DFT results

MS-PBEl gives HfCuNiAl (space group F-43m) (on the lattice of HfPdNiAl) a DOS near EF (about ±0.2 eV) of 0.462 states/eV per atom, a mean magnitude of the group velocity on the Fermi surface of 4.270 10⁵ m/s and a maximum local spin moment of 0.000 Bohr magnetons. LDA gives ordered In0.6Ga0.2Al0.2As (space group R3m) (using the In3GaAlP5 cell parameters) a computed Eg (direct) of 0.217 eV. HSE06 predicts that intermetallic ScZrAl (space group I4mm) has a computed VBM–CBM gap of 0.00 eV. rVV10 gives ordered TiS0.5SeTe0.5 (space group P3m1) a DOS near EF (about ±0.2 eV) of 0.411 states/eV per atom, a Hill-averaged shear modulus GH of 20.86 GPa, an E_Hill of 52.55 GPa, an elastic modulus C11 of 99.09 GPa, an elastic modulus C12 of 26.50 GPa and an elastic modulus C13 of 15.50 GPa. PBEsol gives Ge3C (space group R3m) (-0.75% [11-20] uniaxial strain) (remark: doubtful: the average over energy may be far from the value at the Fermi level itself, and can even change the other way) a DOS near EF (about ±0.2 eV) of 0.171 states/eV per atom. HSE06 predicts that intermetallic HfPd4Au (space group F-43m) (remark: without LO-TO splitting) has a highest phonon wavenumber at q = 0 (without LO–TO splitting) of 344 cm-1. r2SCAN+D3(BJ) gives boron(III) chloride (BCl3) (space group P6_3/m) (at 2 gigapascals) (remark: without LO-TO splitting) a highest phonon wavenumber at q = 0 (without LO–TO splitting) of 934 cm-1. r2SCAN gives Sc2GeSe (space group P6_3/mmc) (using the Sc2GeTe cell parameters) a mean distance to the closest neighbouring atom of 2.819 Å and an average of the 6 shortest interatomic distances from the Se site of 2.953 Å. optB88-vdW predicts that TaPO5 (space group P4/nmm) has a computed Eg (direct) of 4.174 eV. HISS predicts that intermetallic AlPt (space group P4/mmm) has a lowest zone-centre optic mode frequency (negative when imaginary) of 217.4 cm-1. r2SCAN predicts that intermetallic MgIr3 (space group Imm2) has a DOS near EF (about ±0.2 eV) of 0.445 states/eV per atom and a mean magnitude of the group velocity on the Fermi surface of 5.830 10⁵ m/s. r2SCAN+rVV10 gives TaAl2F8 (space group C2/m) a density of 3.727 g/cm³, a mean distance to the closest neighbouring atom of 1.734 Å, a b of 4.848 Å, a lattice constant c of 5.750 Å, an angle β between the conventional lattice vectors a and c of 91.91 deg and an average of the 4 shortest interatomic distances from the Al site of 1.701 Å. PBEsol predicts that Ta2WC2Si (space group I4mm) has an in-plane ρ0 × λ (⊥ c) of 9.295 10⁻¹⁶ Ω m², a c-axis resistivity–mean free path product of 108.9 10⁻¹⁶ Ω m², a polycrystalline Poisson's ratio ν (Hill average) of 0.272, a vL (polycrystal) of 5.709 km/s, a S-wave velocity of the polycrystalline material of 3.196 km/s and a θD from the mean sound velocity of 447.9 K. r2SCAN predicts that CdScInO4 (cadmium scandium indium oxide) (space group Imma) has a highest Gamma-point phonon wavenumber of the calculated cell of 617.3 cm-1 and a mixing energy relative to CdIn2O4 and CdSc2O4 in the Fd-3m structure of 22.82 meV atom⁻¹. r2SCAN predicts that NbMnRuIr (space group F-43m) (+1% biaxial strain in the (111) plane, other dimensions held) has a DOS near EF (about ±0.2 eV) of 0.179 states/eV per atom, a mean magnitude of the group velocity on the Fermi surface of 4.959 10⁵ m/s, a spin polarization near the Fermi level of 1.57 %, a maximum local spin moment of 4.075 Bohr magnetons, a strain energy of 5.115 meV atom⁻¹ and an avg. in-plane stress (+ = tension) of 5.311 GPa. PBEsol predicts that K2LaBiSe4 (potassium lanthanum bismuth selenide) (space group P2/m) (remark: doubtful: two programs disagree under PBEsol) has an average electron effective mass of 0.34 m_0. MS-B86bl gives Sr2SbBr (space group I4_1/amd) a hole effective mass (harmonic mean over directions) of 0.564 m_0. AM05 predicts that CaAlNO (space group Pmc2_1) has an average electron effective mass of 0.37 m_0. r2SCAN gives intermetallic Y2NiMg (space group P4/mmm) a DOS near EF (about ±0.2 eV) of 0.648 states/eV per atom, a direction-averaged Drude plasma frequency of 4.131 eV, an intraband plasma energy for polarisation parallel to the basal plane of 4.427 eV, a c-axis Drude plasma frequency of 3.463 eV, a direction-averaged ρλ of 14.54 10⁻¹⁶ Ω m² and an in-plane ρ0 × λ (⊥ c) of 13.61 10⁻¹⁶ Ω m². PET-OMat-S (machine-learned potential) gives Rh2Fe3 (space group I4/mmm) a ΔHf of -0.03 eV per atom. vdW-DF2 predicts that IrPd (space group R-3m) has a DOS near EF (about ±0.2 eV) of 1.610 states/eV per atom, a mean magnitude of the group velocity on the Fermi surface of 3.824 10⁵ m/s, a direction-averaged Drude plasma frequency of 7.125 eV, an intraband plasma energy for polarisation parallel to the basal plane of 7.175 eV, a c-axis Drude plasma frequency of 7.026 eV and a direction-averaged ρλ of 4.953 10⁻¹⁶ Ω m². LDA predicts that CuInSiS4 (space group I-4) has a volume per atom of 20.5 Å^3/atom. BEEF-vdW gives intermetallic MgAuCuSn (space group F-43m) a ΔHf of -0.14 eV per atom. r2SCAN gives BaSr2MgO (space group P4/mmm) (remark: without LO-TO splitting) a highest phonon wavenumber at q = 0 (without LO–TO splitting) of 206 cm-1. MACE-MPA-0 (machine-learned potential) predicts that intermetallic Hf2VPt (space group Fm-3m) has a ΔHf of -0.47 eV per atom. HSE06 predicts that intermetallic Y2AgCu (space group P4/mmm) has a DOS near EF (about ±0.2 eV) of 0.519 states/eV per atom, a mean magnitude of the group velocity on the Fermi surface of 5.955 10⁵ m/s, a Hill-averaged shear modulus GH of 33.07 GPa, an E_Hill of 85.21 GPa, an elastic modulus C11 of 112.1 GPa and an elastic modulus C12 of 42.68 GPa. HSE06@PBE predicts that B3N2P (space group I-4m2) (+4.5% [100] uniaxial strain) has a computed VBM–CBM gap of 1.96 eV. r2SCAN+rVV10 gives ZnTlAlS3Te (space group P1) a ΔHf of -0.72 eV per atom. r2SCAN+SOC gives Rb2KWS4 (rubidium potassium tungsten sulfide) (space group I-42m) (remark: doubtful: the cell and its end members may not have kept one structure) a mixing energy relative to K3WS4 and Rb3WS4 in the I-43m structure of 0.356 meV atom⁻¹. HSE03 gives WNbSi4 (tungsten niobium silicide) (space group P4/nmm) a DOS near EF (about ±0.4 eV) of 0.197 states/eV per atom. TASK gives BaCdSn2Se4 (space group C2/m) a computed VBM–CBM gap of 1.92 eV. r2SCAN predicts that intermetallic BaNiIn (space group P6_3/mmc) has a ΔHf of -0.16 eV per atom.